Computed values

reaction of adsorbed NH₃ with adsorbed O to give adsorbed NH₂ and adsorbed OH on Ru(101̄5) pre-covered with 8.9 O atoms per nm², 1.35 nm² cell; optB88-vdW//rev-vdW-DF2 (remark: not checked against measurements; the layer rearranges into a higher form than its reference, and a lower one may exist; the search may have missed a lower arrangement of the layer); ΔE of reaction with adsorbates at infinite separation -0.13 eV
step HBr* + O* → OH* + Br* on the (321) facet of Mo; RPBE//rev-vdW-DF2 (remark: not checked against measurements); ΔE of reaction with adsorbates at infinite separation -2.11 eV